[MACE-MPA-0 (machine-learned potential)] MnFeB8 in P2/m: lowest optical phonon frequency at Γ (imaginary shown as negative) = 220.2 cm-1
[PBEsol] Mn-Ga compound MnGa in P4/mmm, no. 123, in the unit cell of TiGa: lowest optical phonon frequency at Γ (imaginary shown as negative) = 128.5 cm-1
[MACE-MPA-0 (machine-learned potential)] Mn-Fe compound MnFe in P-6m2, no. 187: lowest optical phonon frequency at Γ (imaginary shown as negative) = 122.6 cm-1
[PET-OMat-S (machine-learned potential)] Zn5STe4 in I4/mmm, no. 139: lowest optical phonon frequency at Γ (imaginary shown as negative) = -132.8 cm-1
[PBE] rock-salt PbTe in Fm-3m, +1.2% uniaxial strain along [001]: lowest optical phonon frequency at Γ (imaginary shown as negative) = 19.81 cm-1
[LDA] B3PAsSb in P3m1, no. 156: lowest optical phonon frequency at Γ (imaginary shown as negative) = 108.6 cm-1
[PBEsol] Ga6PN5 in P31m, +0.5% biaxial strain in the (0001) plane: lowest optical phonon frequency at Γ (imaginary shown as negative) = 120.3 cm-1
[LDA] CuPt-ordered InGaP2, (0001) plane strained biaxially by +2%, remaining dimensions unchanged: lowest optical phonon frequency at Γ (imaginary shown as negative) = 65.13 cm-1
[PBEsol] anti-Ruddlesden-Popper Sr4Sb2O in I4/mmm, no. 139: lowest optical phonon frequency at Γ (imaginary shown as negative) = -40.01 cm-1
[PET-OMAD-S (machine-learned potential)] Mg4IBr7 in Cm, no. 8: lowest optical phonon frequency at Γ (imaginary shown as negative) = 43.57 cm-1
[PBE] BaZnNF in P4/nmm, no. 129: lowest optical phonon frequency at Γ (imaginary shown as negative) = 45.39 cm-1, one-third of the trace of the high-frequency dielectric tensor = 5.721, mean long-wavelength refractive index = 2.392
[PET-OMat-S (machine-learned potential)] Li-Au compound LiAu2 in P6/mmm, no. 191: lowest optical phonon frequency at Γ (imaginary shown as negative) = -30.85 cm-1